First-principles data

Crystal; Space group; Case; Functional; Largest local moment μ_max in the unrelaxed, widely separated halves [Bohr magnetons]
silicon (Si); Fd-3m; decohesion at a (111) layer of interstitial nitrogen atoms, 1.95 N atoms/nm² (1 per 4 primitive surface cells), charge-neutral supercell, cleaved between atomic layers 2.36 Å apart; r2SCAN meta-GGA; 0.26